Calculated properties

Si(OH)3-NHSiH3 + H3O⁺ acid hydrolysis reaction in water (Si–N cleavage, silicon nitride cluster model), 2 additional explicit water molecules, 1 M etchant, associative mechanism by LC-ωPBE-D3(BJ)/SMD//B3LYP-D4 (remark: this method missed its lab check) -> Gibbs free energy of the reactant complex relative to the separated reactants at 25 °C 15.7 kJ mol⁻¹, activation free energy from the separated reactants to the first transition state (Si–O bond formation) at 25 °C 28.3 kJ mol⁻¹, free energy of the adduct intermediate relative to the isolated reactants at 25 °C 6.7 kJ mol⁻¹, ΔG(TS2, Si–N cleavage + H transfer) vs. separated reactants at 25 °C 38.0 kJ mol⁻¹, G_rel of the product complex (25 °C, reference: infinitely separated reactants) -40.5 kJ mol⁻¹
Dy2O3 (Ia-3), point defect Ti_i by r2SCAN with HSE06 band edges (remark: a lower state may be missing; less sure for a partly filled d or f shell; an unsure finite-size correction; the host's gap may be too narrow) -> (3+/4+) transition level above the valence band 2.59 eV, (3+/4+) transition level below the conduction band 2.87 eV, (2+/3+) triple donor level above the valence band 2.93 eV, (2+/3+) triple donor level below the conduction band 2.52 eV
amorphous multicomponent oxide with In, Ga and Zn cations in a mole ratio of 1:3:6, Ga atom (bonded to 4 O and 1 H; to 4 O without the defect; 1.89 Å from the defect) at interstitial H (charge -1; as H on metal; nearest metals Zn at 1.7 Å, Ga at 1.9 Å, Ga at 2.8 Å, In at 2.8 Å and Zn at 2.9 Å) by HSE06 on r2SCAN geometries (remark: such values missed their lab check; a learned potential made the glass; usually not the lowest form at this charge) -> nuclear quadrupole coupling constant C_Q of ⁷¹Ga 18.1 MHz
ordered AlSb0.125As0.875 (F-43m), point defect Ru_i, ordered phase of the alloy by DFT-HSE06 (remark: a lower state may be missing; less sure for a partly filled d or f shell; this method missed its lab check) -> (+/2+) double donor level above the valence band 0.31 eV, (+/2+) double donor level below the conduction band 1.35 eV, (0/+) donor level above the valence band 0.81 eV, (0/+) donor level below the conduction band 0.85 eV
reaction Ru(CH2CHCHCH2)(PhEt)* + O* → Ru(cyclo[C(CHCH3)CHCHCHCHCH])(CH2CHCHCH2)* + OH* on Ru(0001) precovered with 5.0 O per nm², 1.59 nm² cell, PhEt: ethylbenzene by rev-vdW-DF2 (remark: this method missed its lab check on clean surfaces' barriers; the clean surface's cell may differ in width) -> coverage-induced shift of the transition-state energy from its clean-surface value, both relative to the gas phase 0.73 eV
Pd (Fm-3m), F trapped at a vacancy, F next to 12 Pd, including the vacancy's formation, F taken from HF with release of H2 by PBEsol on rescaled r2SCAN geometries (remark: not checked against measurements; run without spin, though r2SCAN would give the crystal moments) -> solution energy E_sol excluding zero-point energy 3.19 eV, ΔE_sol (with r2SCAN ZPE correction) 3.09 eV
AlN, nearest-neighbor Mg_Al–Ti_Al pair, charge -1, spin 1/2, about Cs symmetry, nucleus: Al with 4 N at 1.85 to 1.89 Å, 3.03 Å from the atom with the most spin, mean of 2 alike by r2SCAN on HSE06 geometries (remark: the isotropic part lacks core polarization) -> ²⁷Al Fermi contact coupling A_iso 16.4 MHz, b(²⁷Al) = (A_∥ − A_iso)/2 0.71 MHz
a-InGaO (In:Ga = 1:1), Ga atom (bonded to 4 O; 2.82 Å from the defect) at an O vacancy holding one H (charge +1; as H on metal; the missing O was bonded to 1 In and 2 Ga; nearest metals Ga at 1.9 Å, In at 2.3 Å, Ga at 2.8 Å, In at 3.5 Å and In at 3.6 Å) by DFT-r2SCAN (remark: not checked against measurements; a learned potential made the glass; without the cell's charged background, about 0.2 eV higher per unit of positive charge; with the core hole its sign may differ) -> ΔE_B(Ga 1s, initial state) with respect to the pristine-film Ga average -0.27 eV, initial-state ΔBE(Ga 1s) vs. the same atom without the defect -0.12 eV
B1 ZrN, nearest-neighbor Ge_Zr–V_Zr pair, at the global minimum of its migration energy profile by DFT-PBEsol (remark: a rival form or path lies close; not checked against measurements) -> lowest principal value of the force dipole tensor (positive when it dilates the crystal) -4.0 eV, intermediate eigenvalue of the elastic dipole tensor (positive for lattice expansion) -3.3 eV, highest principal component of the elastic dipole tensor, P_max (positive for expansion of the host) -3.3 eV
a-GaZnO (Ga:Zn = 1:5), H atom (of a hydroxyl; nearest O at 0.968 and 3.02 Å; its O has Zn at 2.02 Å (which has 4 O), Zn at 2.10 Å (4 O), Zn at 2.10 Å (4 O)) at an O vacancy holding two H (charge +2; as one H on metal and a hydroxyl; the missing O was bonded to 1 Ga and 3 Zn; nearest metals Ga at 1.8 Å, Zn at 1.9 Å, Zn at 2.5 Å, Ga at 3.2 Å and Zn at 3.2 Å) by LAK on r2SCAN geometries (remark: such values missed their lab check, which had only other elements; a learned potential made the glass) -> ²H quadrupole coupling C_Q (eQV_zz/h) 0.302 MHz, electric field gradient asymmetry parameter 0.02
Si, nearest-neighbor Al_Si–Se_Si pair, spin-polarized, total moment 0 μB at charge state +1 and 1 μB at charge state 0 by HISS (remark: such values missed their lab check) -> FWHM at 0 K of the luminescence from electron capture by a centre of charge +1 0.07 eV, emission FWHM at 0 K for hole capture in charge state 0 0.08 eV
sinoite (Si2N2O), nearest-neighbor N_O–H_i pair, ground-state configuration in each charge state by DFT-HSE06 (remark: not checked against measurements) -> Ω_rel at q = 0 0.8 Å^3, slope of the defect formation energy versus biaxial strain in the (001) plane (tensile positive) for charge state 0 -38 meV/%, slope of defect formation energy vs. axial tensile strain, uniaxial stress in the [100] direction, q = 0 -39 meV/%